{"compound": "NaBa2Sr2SiS4", "space_group": "P2", "method": "r2SCAN", "calculated band gap [eV]": 0.79}
{"compound": "Zr3Si2(1 1 1) slab", "space_group": "P4/mbm", "method": "r2SCAN", "surface energy [J/m²]": 2.06}
{"compound": "PbZrO4", "space_group": "P2/c", "system": "temperature: 1600", "method": "PET-MAD", "difference between the largest and the smallest expansion along the cell's axes, from 300 K to 1600 K, in dynamics under a universal potential [10⁻⁶/K]": 26.9}
{"compound": "RaB2O4(01-15) slab", "space_group": "R-3", "method": "r²SCAN+rVV10", "ionization potential [eV]": 5.23}
{"compound": "AgIn8GaAl6O24", "space_group": "P3m1", "method": "r²SCANh", "largest atomic moment [μB]": 0.80, "magnetisation [T]": 0.00}
{"compound": "Ra4RuO6", "space_group": "I4/mmm", "method": "HSE06", "calculated band gap [eV]": 0.00}
{"compound": "NbPd3(0 1 0) slab", "space_group": "Pmmn", "method": "r2SCAN", "work function [eV]": 4.75}
{"compound": "K2Zr2W13Bi2", "space_group": "P4/nmm", "method": "r²SCAN+rVV10", "share of the equilibrium shape on its main form of face [%]": 85, "flatness of the equilibrium shape": 10.40, "elongation of the equilibrium shape": 1, "sphericity of the equilibrium shape": 0.43}
{"compound": "PtTlBi(1 1 0) slab", "space_group": "F-43m", "method": "r²SCAN+rVV10", "surface energy [J/m²]": 0.67}
{"compound": "BiZn7O3F13", "space_group": "P2_1/m", "method": "r²SCAN+rVV10", "formation energy [eV per atom]": -2.32}
{"compound": "ordered InSb0.125As0.875", "space_group": "F-43m", "method": "HSE06+D3", "volume [Å³ per atom]": 28.1}
{"compound": "Zr12Sn2TcSiO32", "space_group": "Fmm2", "method": "r2SCAN", "volume [Å³ per atom]": 11.1}